DFT-r2SCAN run on 2H-aluminum nitride, Cr incorporated on the Al sublattice (Cr(Al)), net magnetization 1 μB (q = +2), 2 μB (q = +1) (remark: such values missed their lab check) finished: emission FWHM at 0 K for electron capture in charge state +2 = 0.59 eV